Calculated properties

Crystal, Case, Method, Remark, Result
thermal Co ALD on Co(0001) using Co(Me-amd)2 followed by SiH₄, "doses: 10 Pa for 2 s then 100 Pa for 10 s, with 5 s purges, Me-amd: N,N'-dimethylacetamidinate", a mean-field microkinetic model on rev-vdW-DF2 (worse than guessing on published processes), "this model missed its lab check; the model has no sink for the precursor's carbon, so any that stays limits growth; saturation is unsure, as dense layers rebuild the surface; no growth of Co, with solid Si favoured; that may be false, as this functional puts deposition too far uphill", net Co atom uptake per ALD cycle at 100 °C 0.00 atoms/nm²; net Co atom uptake per ALD cycle at 200 °C 0.0076 atoms/nm²; net Co atom uptake per ALD cycle at 300 °C 0.00 atoms/nm²; net Co atom uptake per ALD cycle at 400 °C 0.00 atoms/nm²
"thermal ALD of CoSi₂ on Si-terminated CoSi₂(111) using Co(CO)₃(NO), Si₂Cl₆ and H₂ in sequence", "doses: 10 Pa for 2 s then 100 Pa for 10 s then 100 Pa for 10 s, with 5 s purges", a mean-field microkinetic model on optB88-vdW//rev-vdW-DF2 (worse than guessing on published processes), "this model missed its lab check; the model has no sink for the precursor's carbon, so any that stays limits growth; saturation is unsure, as dense layers rebuild the surface; no growth of CoSi2, with solid Si3N4 favoured; that may be false, as this functional puts deposition too far uphill", net Co atom uptake per ALD cycle at 200 °C 0.0071 atoms/nm²; net Si atom uptake per ALD cycle at 200 °C 0.013 atoms/nm²